Computed values

| formula | space group | theory | ΔE for loss of Mg(s) [eV per Mg atom] | weight loss as magnesium in the first decomposition step [%] |
|---|---|---|---|---|
| Mg3Rh5B2 | P4/mbm, no. 127 | r²SCAN | 1.36 | 6.7 |